r²SCAN predicts that monoclinic BaMg3GeN4 in Cm has an index of refraction (polarization at polar angle 33° from z, azimuth 180° from x) of 2.335, an index of refraction (polarization at polar angle 57° from z, azimuth 0° from x) of 2.368 and a refractive index for light polarized along the b axis of 2.387.

r²SCAN gives trigonal barium silver iridium fluoride (BaAgIrF6) in P312 a n_o of 1.604 and a n_c of 1.536.

r²SCAN predicts that SrGaGeH in P3m1 has a n_o of 3.888 and a n_c of 3.161.

r²SCAN gives orthorhombic BaAu2SiSe4 in I222 a refractive index n_a (E ∥ a) of 2.772, a refractive index for light polarized along the b axis of 2.583 and a n_c of 2.476.

r²SCAN gives trigonal CdZnSeS in P3m1 a n_o of 2.414 and a n_c of 2.441.

When GeSe2 (phase not stated) is measured, the refractive index is 2.65 (at 589 nm, least principal value) and the refractive index is 2.83 (at 589 nm, middle principal value). r²SCAN predicts that cristobalite-like GeSe2 in I-42d has a n_o of 2.605 and a n_c of 2.686.

r2SCAN and r2SCAN+rVV10 predicts that rhombohedral zinc aluminum telluride (Zn3Al2Te6) in R3 has a n_o of 2.703 and a n_c of 2.744.

Measurements on NaSi2O4(OH)·H2O (Fdd2) find a refractive index of 1.507 (grumantite, at 589 nm, middle principal value) and a refractive index of 1.494 (grumantite, at 589 nm, least principal value). r²SCAN predicts that orthorhombic NaSi2O4(OH)·H2O in Fdd2 has a refractive index n_a (E ∥ a) of 1.499, a refractive index for light polarized along the b axis of 1.524 and a n_c of 1.513.

r²SCAN gives monoclinic bismuth indium sulfide (BiIn3S4) in Cc an index of refraction (polarization at polar angle 58° from z, azimuth 0° from x) of 3.052, an index of refraction (polarization at polar angle 32° from z, azimuth 180° from x) of 3.100 and a refractive index for light polarized along the b axis of 3.116.

r²SCAN predicts that trigonal WMo2Se2S4 in P3m1 has a n_o of 3.782 and a n_c of 2.284.

r²SCAN predicts that MgCdSe2 in P3m1 has a n_o of 2.271 and a n_c of 2.273.

r²SCAN predicts that orthorhombic barium zinc titanium oxide (BaZn2Ti2O7) in Imm2 has a refractive index n_a (E ∥ a) of 2.245, a refractive index for light polarized along the b axis of 2.135 and a n_c of 2.039.

r²SCAN gives trigonal Sr3Al3Ge2SbO14 in P321 a n_o of 1.744 and a n_c of 1.755.

r²SCAN predicts that Se2F in P1 has an index of refraction (polarization at polar angle 69° from z, azimuth −94° from x) of 1.988, an index of refraction (polarization at polar angle 77° from z, azimuth 1° from x) of 2.478 and an index of refraction (polarization at polar angle 26° from z, azimuth 121° from x) of 3.409.

r²SCAN gives Be2SnSiP4 in I-4 a n_o of 3.072 and a n_c of 3.024.

r²SCAN predicts that triclinic Bi2O2(SO3) in P1 has an index of refraction (polarization at polar angle 29° from z, azimuth 25° from x) of 2.163, an index of refraction (polarization at polar angle 88° from z, azimuth 119° from x) of 2.277 and an index of refraction (polarization at polar angle 61° from z, azimuth −150° from x) of 2.332.